Computed values

* TeSe (P1, triclinic), conduction-band electrons: HSE06 with spin–orbit coupling Seebeck coefficient S at T = 900 K and doping concentration 1e+18 cm⁻³ -480 μV K⁻¹, Seebeck coefficient S at T = 900 K and doping concentration 1e+19 cm⁻³ -380 μV K⁻¹, Seebeck coefficient S at T = 900 K and doping concentration 1e+20 cm⁻³ -221 μV K⁻¹, Seebeck coefficient S at T = 900 K and doping concentration 1e+21 cm⁻³ -122 μV K⁻¹
* CuAu-type CuInTe2, conduction-band electrons: HSE06 with spin–orbit coupling Seebeck coefficient S at T = 900 K and doping concentration 1e+18 cm⁻³ -388 μV K⁻¹, Seebeck coefficient S at T = 900 K and doping concentration 1e+19 cm⁻³ -300 μV K⁻¹, Seebeck coefficient S at T = 900 K and doping concentration 1e+20 cm⁻³ -137 μV K⁻¹
* Li3B7O12 (P-1, triclinic), holes: HSE06 with spin–orbit coupling (remark: The holes are so heavy that they may hop rather than move in bands, which the calculation assumes) Seebeck coefficient S at T = 900 K and doping concentration 1e+18 cm⁻³ 779 μV K⁻¹, Seebeck coefficient S at T = 900 K and doping concentration 1e+19 cm⁻³ 580 μV K⁻¹, Seebeck coefficient S at T = 900 K and doping concentration 1e+20 cm⁻³ 382 μV K⁻¹, Seebeck coefficient S at T = 900 K and doping concentration 1e+21 cm⁻³ 182 μV K⁻¹
* BaZrSi3O9 (P-6c2), electrons: HSE06 with spin–orbit coupling Seebeck coefficient S at T = 900 K and doping concentration 1e+18 cm⁻³ -757 μV K⁻¹, Seebeck coefficient S at T = 900 K and doping concentration 1e+19 cm⁻³ -559 μV K⁻¹, Seebeck coefficient S at T = 900 K and doping concentration 1e+20 cm⁻³ -361 μV K⁻¹, Seebeck coefficient S at T = 900 K and doping concentration 1e+21 cm⁻³ -164 μV K⁻¹
* Y2HfO5 (Cmcm, orthorhombic), conduction-band electrons: HSE06 with spin–orbit coupling Seebeck coefficient S at T = 900 K and doping concentration 1e+18 cm⁻³ -552 μV K⁻¹, Seebeck coefficient S at T = 900 K and doping concentration 1e+19 cm⁻³ -356 μV K⁻¹, Seebeck coefficient S at T = 900 K and doping concentration 1e+20 cm⁻³ -171 μV K⁻¹
* Sn3O4 (Pbam, orthorhombic), conduction-band electrons: HSE06 with spin–orbit coupling Seebeck coefficient S at T = 900 K and doping concentration 1e+18 cm⁻³ -722 μV K⁻¹, Seebeck coefficient S at T = 900 K and doping concentration 1e+19 cm⁻³ -524 μV K⁻¹, Seebeck coefficient S at T = 900 K and doping concentration 1e+20 cm⁻³ -326 μV K⁻¹, Seebeck coefficient S at T = 900 K and doping concentration 1e+21 cm⁻³ -132 μV K⁻¹
* In(NO3)3 (Cc), electrons: HSE06 with spin–orbit coupling (remark: The electrons are so heavy that they may hop rather than move in bands, which the calculation assumes) Seebeck coefficient S at T = 900 K and doping concentration 1e+18 cm⁻³ -817 μV K⁻¹, Seebeck coefficient S at T = 900 K and doping concentration 1e+19 cm⁻³ -618 μV K⁻¹, Seebeck coefficient S at T = 900 K and doping concentration 1e+20 cm⁻³ -420 μV K⁻¹, Seebeck coefficient S at T = 900 K and doping concentration 1e+21 cm⁻³ -218 μV K⁻¹
* SrSb2O4 (C2/m, monoclinic), conduction-band electrons: HSE06 with spin–orbit coupling Seebeck coefficient S at T = 900 K and doping concentration 1e+18 cm⁻³ -766 μV K⁻¹, Seebeck coefficient S at T = 900 K and doping concentration 1e+19 cm⁻³ -568 μV K⁻¹, Seebeck coefficient S at T = 900 K and doping concentration 1e+20 cm⁻³ -372 μV K⁻¹, Seebeck coefficient S at T = 900 K and doping concentration 1e+21 cm⁻³ -193 μV K⁻¹
* Sr2InTaO6 (P21/c), electrons: r2SCAN with spin–orbit coupling Seebeck coefficient S at T = 900 K and doping concentration 1e+18 cm⁻³ -724 μV K⁻¹, Seebeck coefficient S at T = 900 K and doping concentration 1e+19 cm⁻³ -526 μV K⁻¹, Seebeck coefficient S at T = 900 K and doping concentration 1e+20 cm⁻³ -330 μV K⁻¹, Seebeck coefficient S at T = 900 K and doping concentration 1e+21 cm⁻³ -151 μV K⁻¹
* AlF3 (Pm-3m, cubic), holes: r2SCAN with spin–orbit coupling Seebeck coefficient S at T = 900 K and doping concentration 1e+18 cm⁻³ 895 μV K⁻¹, Seebeck coefficient S at T = 900 K and doping concentration 1e+19 cm⁻³ 697 μV K⁻¹, Seebeck coefficient S at T = 900 K and doping concentration 1e+20 cm⁻³ 499 μV K⁻¹, Seebeck coefficient S at T = 900 K and doping concentration 1e+21 cm⁻³ 301 μV K⁻¹
* Hg2As3Br (C2/c), holes: HSE06 with spin–orbit coupling Seebeck coefficient S at T = 900 K and doping concentration 1e+18 cm⁻³ 707 μV K⁻¹, Seebeck coefficient S at T = 900 K and doping concentration 1e+19 cm⁻³ 510 μV K⁻¹, Seebeck coefficient S at T = 900 K and doping concentration 1e+20 cm⁻³ 316 μV K⁻¹, Seebeck coefficient S at T = 900 K and doping concentration 1e+21 cm⁻³ 143 μV K⁻¹
* Sr3GeO (Imma), holes: HSE06 with spin–orbit coupling Seebeck coefficient S at T = 900 K and doping concentration 1e+18 cm⁻³ 222 μV K⁻¹, Seebeck coefficient S at T = 900 K and doping concentration 1e+19 cm⁻³ 349 μV K⁻¹, Seebeck coefficient S at T = 900 K and doping concentration 1e+20 cm⁻³ 189 μV K⁻¹, Seebeck coefficient S at T = 900 K and doping concentration 1e+21 cm⁻³ 76 μV K⁻¹
* As2SeS2 (P21/c, monoclinic), conduction-band electrons: HSE06 with spin–orbit coupling Seebeck coefficient S at T = 900 K and doping concentration 1e+18 cm⁻³ -586 μV K⁻¹, Seebeck coefficient S at T = 900 K and doping concentration 1e+19 cm⁻³ -388 μV K⁻¹, Seebeck coefficient S at T = 900 K and doping concentration 1e+20 cm⁻³ -198 μV K⁻¹, Seebeck coefficient S at T = 900 K and doping concentration 1e+21 cm⁻³ -62 μV K⁻¹
* pyrite-type MgTe2 (Pa-3), holes: HSE06 with spin–orbit coupling Seebeck coefficient S at T = 900 K and doping concentration 1e+18 cm⁻³ 711 μV K⁻¹, Seebeck coefficient S at T = 900 K and doping concentration 1e+19 cm⁻³ 513 μV K⁻¹, Seebeck coefficient S at T = 900 K and doping concentration 1e+20 cm⁻³ 315 μV K⁻¹, Seebeck coefficient S at T = 900 K and doping concentration 1e+21 cm⁻³ 123 μV K⁻¹
* KNaS (Pnma, orthorhombic), holes: r2SCAN with spin–orbit coupling Seebeck coefficient S at T = 900 K and doping concentration 1e+18 cm⁻³ 835 μV K⁻¹, Seebeck coefficient S at T = 900 K and doping concentration 1e+19 cm⁻³ 636 μV K⁻¹, Seebeck coefficient S at T = 900 K and doping concentration 1e+20 cm⁻³ 439 μV K⁻¹, Seebeck coefficient S at T = 900 K and doping concentration 1e+21 cm⁻³ 246 μV K⁻¹
* Sr3Ga3N5 (P-1, triclinic), conduction-band electrons: r2SCAN with spin–orbit coupling Seebeck coefficient S at T = 900 K and doping concentration 1e+18 cm⁻³ -453 μV K⁻¹, Seebeck coefficient S at T = 900 K and doping concentration 1e+19 cm⁻³ -260 μV K⁻¹, Seebeck coefficient S at T = 900 K and doping concentration 1e+20 cm⁻³ -101 μV K⁻¹
* Bi2MgF12 (P-1, triclinic), holes: r2SCAN with spin–orbit coupling (remark: The holes are so heavy that they may hop rather than move in bands, which the calculation assumes) Seebeck coefficient S at T = 900 K and doping concentration 1e+18 cm⁻³ 909 μV K⁻¹, Seebeck coefficient S at T = 900 K and doping concentration 1e+19 cm⁻³ 710 μV K⁻¹, Seebeck coefficient S at T = 900 K and doping concentration 1e+20 cm⁻³ 512 μV K⁻¹, Seebeck coefficient S at T = 900 K and doping concentration 1e+21 cm⁻³ 315 μV K⁻¹
* FeSn2(CN)6 (P-3, trigonal), conduction-band electrons: r2SCAN with spin–orbit coupling Seebeck coefficient S at T = 900 K and doping concentration 1e+18 cm⁻³ -816 μV K⁻¹, Seebeck coefficient S at T = 900 K and doping concentration 1e+19 cm⁻³ -618 μV K⁻¹, Seebeck coefficient S at T = 900 K and doping concentration 1e+20 cm⁻³ -420 μV K⁻¹, Seebeck coefficient S at T = 900 K and doping concentration 1e+21 cm⁻³ -224 μV K⁻¹
* YScF6 (Fm-3m, cubic), holes: r2SCAN with spin–orbit coupling Seebeck coefficient S at T = 900 K and doping concentration 1e+18 cm⁻³ 908 μV K⁻¹, Seebeck coefficient S at T = 900 K and doping concentration 1e+19 cm⁻³ 710 μV K⁻¹, Seebeck coefficient S at T = 900 K and doping concentration 1e+20 cm⁻³ 511 μV K⁻¹, Seebeck coefficient S at T = 900 K and doping concentration 1e+21 cm⁻³ 312 μV K⁻¹
* Ca2BN2F (Pnma, orthorhombic), conduction-band electrons: HSE06 with spin–orbit coupling Seebeck coefficient S at T = 900 K and doping concentration 1e+18 cm⁻³ -633 μV K⁻¹, Seebeck coefficient S at T = 900 K and doping concentration 1e+19 cm⁻³ -437 μV K⁻¹, Seebeck coefficient S at T = 900 K and doping concentration 1e+20 cm⁻³ -257 μV K⁻¹, Seebeck coefficient S at T = 900 K and doping concentration 1e+21 cm⁻³ -113 μV K⁻¹
* SrAl2GeO6 (C2/c), electrons: r2SCAN with spin–orbit coupling Seebeck coefficient S at T = 900 K and doping concentration 1e+18 cm⁻³ -533 μV K⁻¹, Seebeck coefficient S at T = 900 K and doping concentration 1e+19 cm⁻³ -336 μV K⁻¹, Seebeck coefficient S at T = 900 K and doping concentration 1e+20 cm⁻³ -155 μV K⁻¹
* ordered Sn0.25Ge0.5Si0.25 (I-42d, tetragonal), holes: r2SCAN with spin–orbit coupling (remark: The undoped crystal's own electrons and holes change the coefficient by 10 μV/K or more up to 10¹⁸ per cm³ at 600 K and up to 10¹⁹ at 900 K, and the second set's often at heavier doping and lower temperature too. Those values, of which some even have their sign reversed, hang on the gap, and on giving electrons and holes the same relaxation time. r2SCAN usually makes a gap too narrow. HSE06 gives these bands a gap of 0.92 eV) Seebeck coefficient S at T = 900 K and doping concentration 1e+18 cm⁻³ -28 μV K⁻¹, Seebeck coefficient S at T = 900 K and doping concentration 1e+19 cm⁻³ 337 μV K⁻¹, Seebeck coefficient S at T = 900 K and doping concentration 1e+20 cm⁻³ 213 μV K⁻¹, Seebeck coefficient S at T = 900 K and doping concentration 1e+21 cm⁻³ 87 μV K⁻¹
* GeRuSe (Pmn21, orthorhombic), conduction-band electrons: r2SCAN with spin–orbit coupling (remark: The undoped crystal's own electrons and holes change the coefficient by 10 μV/K or more up to 10¹⁸ per cm³ at 600 K and up to 10¹⁹ at 900 K, and the second set's often at heavier doping and lower temperature too. Those values hang on the gap, and on giving electrons and holes the same relaxation time. r2SCAN usually makes a gap too narrow. HSE06 gives these bands a gap of 1.10 eV) Seebeck coefficient S at T = 900 K and doping concentration 1e+18 cm⁻³ -134 μV K⁻¹, Seebeck coefficient S at T = 900 K and doping concentration 1e+19 cm⁻³ -320 μV K⁻¹, Seebeck coefficient S at T = 900 K and doping concentration 1e+20 cm⁻³ -310 μV K⁻¹, Seebeck coefficient S at T = 900 K and doping concentration 1e+21 cm⁻³ -146 μV K⁻¹
* CaGa2As2O7 (R32, rhombohedral), conduction-band electrons: HSE06 with spin–orbit coupling Seebeck coefficient S at T = 900 K and doping concentration 1e+18 cm⁻³ -741 μV K⁻¹, Seebeck coefficient S at T = 900 K and doping concentration 1e+19 cm⁻³ -543 μV K⁻¹, Seebeck coefficient S at T = 900 K and doping concentration 1e+20 cm⁻³ -344 μV K⁻¹, Seebeck coefficient S at T = 900 K and doping concentration 1e+21 cm⁻³ -144 μV K⁻¹